Calculations on UAu₄Al intermetallic [F4̄3m, No. 216] with MACE-MPA-0 (machine-learned potential) yield a Hill-averaged shear modulus GH of 16.33 GPa, a modulus of elasticity (Hill average) of 46.55 GPa, an elastic modulus C11 of 120.2 GPa, an elastic modulus C12 of 96.28 GPa, an elastic modulus C44 of 20.08 GPa and a Poisson's ratio from the Hill-averaged bulk and shear moduli of 0.426.
With PET-OMAD-S (machine-learned potential), we obtain for Pb4MgS5 [I4] a Hill-averaged shear modulus GH of 24.84 GPa, a modulus of elasticity (Hill average) of 63.91 GPa, an elastic modulus C11 of 111.5 GPa, an elastic modulus C12 of 29.61 GPa, an elastic modulus C13 of 14.96 GPa and an elastic modulus C33 of 108.3 GPa.
With MACE-MPA-0 (machine-learned potential), we obtain for RbMnVF6 [P312] a Hill-averaged shear modulus GH of 11.57 GPa, a modulus of elasticity (Hill average) of 30.12 GPa, an elastic modulus C11 of 68.85 GPa, an elastic modulus C12 of 40.51 GPa, an elastic modulus C13 of 7.88 GPa and an elastic modulus C33 of 24.16 GPa.
Calculations on the tantalum vanadium titanium silicide TaV₂Ti₂Si₁₀ [I4/mmm, No. 139] with MACE-MPA-0 (machine-learned potential) yield a Hill-averaged shear modulus GH of 88.05 GPa, a modulus of elasticity (Hill average) of 225.2 GPa, an elastic modulus C11 of 205.4 GPa, an elastic modulus C12 of 157.6 GPa, an elastic modulus C13 of 102.2 GPa and an elastic modulus C33 of 425.5 GPa.
With SevenNet-0 (machine-learned potential), we obtain for Ba3SnS4 [Pmm2] a Hill-averaged shear modulus GH of 16.02 GPa, a modulus of elasticity (Hill average) of 41.79 GPa, a Poisson's ratio from the Hill-averaged bulk and shear moduli of 0.304, a longitudinal sound velocity vl (polycrystalline) of 3.652 km s⁻¹, a shear sound speed (polycrystalline) of 1.939 km s⁻¹ and a ΘD (elastic) of 203.0 K.
Calculations on ZrRhGa intermetallic [Pnma, No. 62] with SevenNet-l3i5 (machine-learned potential) yield a Hill-averaged shear modulus GH of 22.96 GPa, a modulus of elasticity (Hill average) of 65.08 GPa, a total energy with respect to the P6̄2m structure of 18.17 meV per atom, a Poisson's ratio from the Hill-averaged bulk and shear moduli of 0.417, a longitudinal sound velocity vl (polycrystalline) of 4.399 km s⁻¹ and a shear sound speed (polycrystalline) of 1.657 km s⁻¹.
Calculations on the beryllium cadmium sulfide BeCd₆S₇ [R3m, No. 160] with PET-OMat-S (machine-learned potential) yield a Hill-averaged shear modulus GH of 12.10 GPa, a modulus of elasticity (Hill average) of 33.84 GPa, an elastic modulus C11 of 65.76 GPa, an elastic modulus C12 of 54.47 GPa, an elastic modulus C13 of 38.77 GPa and an elastic modulus C33 of 106.7 GPa.
Calculations on the rubidium lead chloride Rb₂PbCl₄ [C2/m, No. 12] with GGA-PBEsol yield a Hill-averaged shear modulus GH of 6.51 GPa, a modulus of elasticity (Hill average) of 16.67 GPa, a Poisson's ratio from the Hill-averaged bulk and shear moduli of 0.282, a longitudinal sound velocity vl (polycrystalline) of 2.346 km s⁻¹ and a shear sound speed (polycrystalline) of 1.294 km s⁻¹.
Calculations on PtCo₄In intermetallic [P6̄m2, No. 187] with MACE-MPA-0 (machine-learned potential) yield a Hill-averaged shear modulus GH of 25.59 GPa, a modulus of elasticity (Hill average) of 73.32 GPa, an elastic modulus C11 of 246.5 GPa, an elastic modulus C12 of 235.8 GPa, an elastic modulus C13 of 75.50 GPa and an elastic modulus C33 of 363.3 GPa.
Calculations on the lithium tantalum oxide LiTaO₂ [P6₃/mmc, No. 194] with vdW-DF-C09 yield a Hill-averaged shear modulus GH of 128.6 GPa, a modulus of elasticity (Hill average) of 311.1 GPa, an elastic modulus C11 of 481.3 GPa, an elastic modulus C12 of 115.5 GPa and an elastic modulus C13 of 55.59 GPa.
Calculations on In₂CF₂ [P3̄m1, No. 164] with GGA-PBEsol yield a Hill-averaged shear modulus GH of 45.68 GPa, a modulus of elasticity (Hill average) of 120.8 GPa, an elastic modulus C11 of 206.4 GPa, an elastic modulus C12 of 75.12 GPa, an elastic modulus C13 of 98.54 GPa and an elastic modulus C33 of 109.7 GPa.
With MACE-MPA-0 (machine-learned potential), we obtain for CsAlS2 [R-3m] a Hill-averaged shear modulus GH of 27.37 GPa, a modulus of elasticity (Hill average) of 69.40 GPa, an elastic modulus C11 of 80.50 GPa, an elastic modulus C12 of 41.52 GPa, an elastic modulus C13 of 20.88 GPa and an elastic modulus C33 of 122.2 GPa.